EAM (force field) predicts that Ag6 Al1 Ti1 (Pmm2, No. 25) has a frequency of the lowest Γ-point optical mode (negative values denote imaginary frequencies) of 67.05 1/cm. PBEsol gives N4 Sc3 Sn2 (R-3m, No. 166) a frequency of the lowest Γ-point optical mode (negative values denote imaginary frequencies) of -195.4 1/cm.